Formula & Case & Method & Remark & Difference in gas-referenced transition-state energy between the covered and clean surfaces (covered − clean) [eV] \\
\hline
the reaction Ru(C6H6)(tmm)* + O* → Ru(CH2C(CH)CH2)(C6H6)* + OH* on Ru(0001) precovered with 10.1 O per nm² & 1.59 nm² cell, tmm: trimethylenemethane & optB88-vdW//rev-vdW-DF2 & the same calculation in rev-vdW-DF2 missed its lab check on clean surfaces' barriers; the clean surface's cell may differ in width & 0.82 \\
reaction Al(CH3)2Cl* → Al(CH3)Cl* + CH3* on Al-terminated γ-TiAl(110) precovered with 7.3 Br per nm² & 1.37 nm² cell & rev-vdW-DF2 & this method missed its lab check on clean surfaces' barriers; the layer has a lower arrangement that the search missed; the barrier may be too high, as the path starts above the reactants' lowest state; the surface itself rearranges; may include a further rebuilding of the surface; it binds differently on the clean surface & 0.88 \\
SiH₃Cl* → SiH₂Cl* + H* step on a NiSi(111) slab with Ni/Si termination and 1.9 acac per nm² already adsorbed & 1.54 nm² cell, acac: acetylacetonate & r2SCAN+rVV10//rev-vdW-DF2 & the same calculation in rev-vdW-DF2 missed its lab check on clean surfaces' barriers; getting through the layer probably has a higher barrier; the clean surface's cell may differ in width; the clean surface's value is doubtful; it binds differently on the clean surface; the top lies below the separated reactants or products & -0.29 \\
(hexafluoroacetylacetonato)(1,5-cyclooctadiene) Cu H-loss step Cu(hfac)(cod)* → Cu(cyclo[CH₂CH₂CHCHCH₂CHCHCH])(hfac)* + H* on Al-terminated θ-CuAl₂(001) precovered with 3.8 C₂H₅ per nm² & 1.83 nm² cell, cod: 1,5-cyclooctadiene, hfac: hexafluoroacetylacetonate & optB88-vdW//rev-vdW-DF2 & the same calculation in rev-vdW-DF2 missed its lab check on clean surfaces' barriers; the surface itself rearranges; the layer rearranges into a higher form than its reference, and a lower one may exist; it binds differently on the clean surface & 0.84 \\
elementary step SiH₃Cl* → SiH₃* + Cl* on the Si termination of Mo₃Si(110) at 17.0 nm⁻² O precoverage & 1.35 nm² cell & rev-vdW-DF2 & this method missed its lab check on clean surfaces' barriers; the layer has a lower arrangement that the search missed; the barrier may be too high, as the path starts above the reactants' lowest state; the surface itself rearranges; counts from the reactant's rearranged layer; the top may be too high, as its layer is in a higher form than the reactant's; the search may have missed a lower arrangement of the layer; may include a further rebuilding of the surface; it binds differently on the clean surface & 3.85 \\
reaction SiH3Cl* → SiH2Cl* + H* on Si-terminated MnP-type RhSi(011) (axes b < a < c) precovered with 4.4 PF3 per nm² & 1.58 nm² cell & optB88-vdW//rev-vdW-DF2 & the same calculation in rev-vdW-DF2 missed its lab check on clean surfaces' barriers; it binds differently on the clean surface & 0.28 \\
bond cleavage in N₂H₄* yielding NH₂NH* and H* on the (111) facet of Ir after preadsorption of 1.2 C5H4Et per nm² & 1.61 nm² cell & RPBE//rev-vdW-DF2 & the clean surface's cell may differ in width & 0.33 \\
reaction Co(tmeda)Cl2* → Co(CH3N(CH3)CH2CHN(CH3)CH3)Cl2* + H* on Si-terminated CoSi2(111) precovered with 6.1 Co per nm² & 1.49 nm² cell, tmeda: tetramethylethylenediamine & RPBE//rev-vdW-DF2 & the barrier may be too high, as the path starts above the reactants' lowest state; the clean surface was searched harder than the layer; the clean surface's value is doubtful & 0.47 \\
reaction Mo(N(CH3)2)4* + H* → Mo(N(CH3)2)3* + HN(CH3)2* on Mo(321) precovered with 10.8 H per nm² & 1.67 nm² cell & RPBE//rev-vdW-DF2 & the clean surface was searched harder than the layer; only an estimate, as no saddle converged; the clean surface's cell may differ in width; the clean surface's value is doubtful & 2.21 \\
elementary step SiHCl₃* → SiHCl₂* + Cl* on the Si termination of TaSi₂(101̄2) at 15.7 nm⁻² F precoverage & 1.53 nm² cell & rev-vdW-DF2 & this method missed its lab check on clean surfaces' barriers; the layer has a lower arrangement that the search missed; the surface itself rearranges; counts from the reactant's rearranged layer; the top may be too high, as its layer is in a higher form than the reactant's; the search may have missed a lower arrangement of the layer; may include a further rebuilding of the surface; further bonds break past the saddle; it binds differently on the clean surface & 2.28 \\
the reaction Rh(Me-amd)(CO)2* → Rh(Me-amd)(CO)* + CO* on Rh(111) precovered with 7.6 CO per nm² & 1.57 nm² cell, Me-amd: N,N'-dimethylacetamidinate & RPBE//rev-vdW-DF2 & the top lies below the separated reactants or products & 1.72 \\
the reaction Si3H8* + Br* → SiH3SiH2SiH2* + HBr* on Si-terminated NbSi2(10-12) precovered with 6.5 Br per nm² & 1.53 nm² cell & r2SCAN+rVV10//rev-vdW-DF2 & the same calculation in rev-vdW-DF2 missed its lab check on clean surfaces' barriers; the surface itself rearranges; the layer rearranges into a higher form than its reference, and a lower one may exist; only an estimate, as no saddle converged; it binds differently on the clean surface; the clean surface's value is doubtful & 2.68 \\
reaction Mo((CH3)3CN)2(N(CH3)2)2* → Mo((CH3)3CN)(N(CH3)2)2* + (CH3)3CN* on Si-terminated tetragonal MoSi2(112) precovered with 3.6 I per nm² & 1.65 nm² cell & rev-vdW-DF2 & this method missed its lab check on clean surfaces' barriers; the surface itself rearranges; the clean surface was searched harder than the layer; it binds differently on the clean surface; the clean surface's value is doubtful & 1.01 \\
W(CH₃)₆* → W(CH₂)(CH₃)₅* + H* over Si-terminated tetragonal WSi₂(112) in the presence of 3.2 N(CH₃)₂ per nm² & 1.24 nm² cell & r2SCAN+rVV10//rev-vdW-DF2 & the same calculation in rev-vdW-DF2 missed its lab check on clean surfaces' barriers; the clean surface's value is doubtful & 0.88 \\
reaction NiCp(NO)* → Ni(cyclo[CCHCHCHCH])(NO)* + H* on Si-terminated NiSi2(111) precovered with 7.8 H per nm² & 1.15 nm² cell & r2SCAN+rVV10//rev-vdW-DF2 & the same calculation in rev-vdW-DF2 missed its lab check on clean surfaces' barriers; the surface itself rearranges; the layer rearranges into a higher form than its reference, and a lower one may exist; it binds differently on the clean surface & 1.43 \\
SiHCl₃(ads) → SiCl₃(ads) + H(ads) on Si-terminated IrSi(011), axes b < a < c, at an Ir precoverage of 19.1 nm⁻² & 1.57 nm² cell & RPBE//rev-vdW-DF2 & it binds differently on the clean surface; further bonds break past the saddle & 0.08 \\
the reaction Si3H8* → SiH3SiH2* + SiH3* on Si-terminated C54-TiSi2(111) precovered with 1.7 C6H6 per nm² & 1.82 nm² cell & RPBE//rev-vdW-DF2 & it binds differently on the clean surface; the clean surface's cell may differ in width & 0.62 \\
SiH₃Cl* → SiH₃* + Cl* step on a CoSi(100) slab with Co/Si termination and 1.3 iPr-amd per nm² already adsorbed & 1.56 nm² cell, iPr-amd: N,N'-diisopropylacetamidinate & optB88-vdW//rev-vdW-DF2 & the same calculation in rev-vdW-DF2 missed its lab check on clean surfaces' barriers; the barrier may be too high, as the path starts above the reactants' lowest state; the clean surface's value is doubtful; the clean surface's cell may differ in width & 0.11 \\
reaction SiH4* + F* → SiH3* + HF* on Ru/Si-terminated CsCl-type RuSi(110) precovered with 12.3 F per nm² & 0.97 nm² cell & r2SCAN+rVV10//rev-vdW-DF2 & the same calculation in rev-vdW-DF2 missed its lab check on clean surfaces' barriers; the layer has a lower arrangement that the search missed; the surface itself rearranges; the layer rearranges into a lower form than its reference; may include a further rebuilding of the surface; it binds differently on the clean surface & 1.66 \\